HSE06 gives the (100) surface of AgSnF5 (space group C2/c) (ending in F over F and AgSnF, from the bulk band edges) an electron affinity of 5.6 eV.
HSE06 gives a (100)-oriented KBiP2S6 surface (space group P2_1) (outermost layer S, subsurface S, from the bulk band edges) an electron affinity of 3.5 eV.
r2SCAN predicts that a (110)-oriented V4Co5Sb5 surface (space group I-4) (outermost layer half a layer of Sb, subsurface Co, from the bulk band edges) has an electron affinity of 3.9 eV.
HSE06 gives a (0001)-oriented Mg2Ga2S5 surface (space group P-3m1) (outermost layer S, subsurface Ga, from the bulk band edges) an electron affinity of 3.7 eV.
HSE06 predicts that a (111)-oriented cuprite dicopper oxide surface (outermost layer O, subsurface 4 Cu, from the bulk band edges) has an electron affinity of 3.5 eV. Experiment gives Cu2O (cuprite, Pn-3m) an electron affinity of 3.3 eV (approximate).
HSE06 gives the (11-1) surface of Y2O2(O2) (space group C2/m) (ending in O over O and Y, from the bulk band edges) an electron affinity of 0.9 eV.
HSE06 predicts that a (001)-oriented MnAlSi surface (space group I4mm) (outermost layer Si, subsurface Mn, from the bulk band edges) has an electron affinity of 3.7 eV.
HSE06 gives a (010)-oriented Mg2PN3 surface (space group Cmc2_1) (outermost layer N, subsurface Mg2P, from the bulk band edges) an electron affinity of 0.4 eV.
HSE06 predicts that a (100)-oriented BaNd2PtO5 surface (space group P4/mbm) (outermost layer Nd, subsurface 2 O, from the bulk band edges) (remark: The ionisation energy lies outside the usual range, so it may be wrong; 4f levels left out) has an electron affinity of -1.9 eV.
HSE06 gives the (10-2) surface of Pb2NbO2(SeO3)2Cl (space group P21) (ending in O (out of OSe) over Se (out of OSe) and O, from the bulk band edges) an electron affinity of 3.9 eV.
HSE06 gives a (010)-oriented CsVF4 surface (space group P2/c) (outermost layer Cs, subsurface Cs and 4 F, from the bulk band edges) an electron affinity of 0.9 eV.
HSE06 predicts that the (111) surface of GaMo4Se8 (space group F-43m) (ending in Ga over Se, from the bulk band edges) has an electron affinity of 5.2 eV.
HSE06 gives a (20-1)-oriented Cu6Zn3Sn3Se4S8 surface (space group Cm) (outermost layer Zn3Sn3S6, subsurface Cu6Se4S2, from the bulk band edges) an electron affinity of 4.6 eV.
r2SCAN+U predicts that the (10-11) surface of Sr3NiPtO6 (space group R-3c) (ending in Sr over O, from the bulk band edges) has an electron affinity of 1.0 eV.
HSE06 predicts that a (100)-oriented Bi2Cu2O2TeS surface (space group P4mm) (outermost layer BiCuOTe, subsurface BiCuOS, from the bulk band edges) has an electron affinity of 3.8 eV.
HSE06 predicts that a (111)-oriented Hg2GeO4 surface (space group Fddd) (outermost layer Hg, subsurface O, from the bulk band edges) has an electron affinity of 5.2 eV.
r2SCAN predicts that a (001)-oriented MgHf2O5 surface (space group Cmcm) (outermost layer O, subsurface HfO, from the bulk band edges) has an electron affinity of 1.3 eV.
HSE06 predicts that the (102) facet of strontium metaborate (SrB2O4) (space group Pbcn) (outermost layer half a layer of O, subsurface half a layer of B2O2, half a layer of SrO2, half a layer of B2O2, half a layer of O and Sr, from the bulk band edges) has an electron affinity of 1.0 eV.
r2SCAN gives the (02-21) surface of Ca2Ti7O16 (space group R-3) (ending in O over 3 O and Ti, from the bulk band edges) an electron affinity of 4.0 eV.
HSE06 gives a (11-20)-oriented hexagonal YGaO3 surface (space group P6_3cm) (outermost layer O, subsurface Ga3O5, from the bulk band edges) an electron affinity of 2.4 eV.
HSE06 predicts that a (010)-oriented monoclinic zinc metasilicate pyroxene surface (outermost layer Zn (out of ZnO2), subsurface 2 O (out of ZnO2) and Zn, from the bulk band edges) has an electron affinity of 2.8 eV.
r2SCAN gives the (112) surface of Ba3Sn2O7 (space group I4/mmm) (ending in half a plane of BaO over Sn, from the bulk band edges) an electron affinity of 2.8 eV.
HSE06 predicts that the (011) facet of vanadium trioxide (V2O3) (space group Iba2) (outermost layer VO2, subsurface V2O2, from the bulk band edges) has an electron affinity of 2.8 eV.
HSE06 predicts that a (001)-oriented Al4(P2S6)3 surface (space group C2) (outermost layer 9 S, subsurface 3 P, from the bulk band edges) has an electron affinity of 3.7 eV.